- In2 S4 Te1 in #12: r²SCAN+D3(BJ)-ATM+SOC direction-averaged hole mass m$_{h}$ (harmonic mean) 0.768 m₀
- Bi1 Ca3 I2 Mg1 P1 in #6: r²SCAN+rVV10 direction-averaged hole mass m$_{h}$ (harmonic mean) 0.450 m₀
- B2 N1 P1 in #122: r2SCAN direction-averaged hole mass m$_{h}$ (harmonic mean) 0.822 m₀, modulus of rigidity (Hill average) 236.5 GPa, modulus of elasticity (Hill average) 535.7 GPa, elastic stiffness coefficient c$_{11}$ 511.6 GPa, elastic stiffness coefficient c$_{12}$ 110.5 GPa
- C1 Cd1 N2 in #122: PBEsol (remark: doubtful) direction-averaged hole mass m$_{h}$ (harmonic mean) 1.706 m₀
- CuAgCdSnS2Se2 in P1: r²SCAN+D3(BJ) (remark: doubtful: the gap is so narrow that the bands may be inverted) direction-averaged hole mass m$_{h}$ (harmonic mean) 0.151 m₀
- Mg2SiGeN4 in Pc: r²SCAN+D3(BJ) direction-averaged hole mass m$_{h}$ (harmonic mean) 1.667 m₀
- TiSi2C3 in P3m1: PBEsol direction-averaged hole mass m$_{h}$ (harmonic mean) 0.748 m₀, modulus of rigidity (Hill average) 80.89 GPa, modulus of elasticity (Hill average) 213.8 GPa, elastic stiffness coefficient c$_{11}$ 389.7 GPa, elastic stiffness coefficient c$_{12}$ 113.3 GPa
- B2 Pb1 S2 Se2 in #5: PBEsol (remark: doubtful) direction-averaged hole mass m$_{h}$ (harmonic mean) 0.500 m₀
- ordered ZnSe$_{0.5}$Te$_{0.5}$ in #122: vdW-DF-cx direction-averaged hole mass m$_{h}$ (harmonic mean) 0.216 m₀
- ordered IrBiTe$_{0.25}$Se$_{0.75}$ in #146: PBEsol direction-averaged hole mass m$_{h}$ (harmonic mean) 0.299 m₀, modulus of rigidity (Hill average) 71.59 GPa, modulus of elasticity (Hill average) 181.8 GPa, elastic stiffness coefficient c$_{11}$ 227.1 GPa, elastic stiffness coefficient c$_{12}$ 86.19 GPa
- Mg1 P2 Zn2 in #164: TM (remark: doubtful: the cell isn't fully relaxed) direction-averaged hole mass m$_{h}$ (harmonic mean) 0.350 m₀
- Cd1 Pb1 S4 Sr2 in #10: LDA direction-averaged hole mass m$_{h}$ (harmonic mean) 0.475 m₀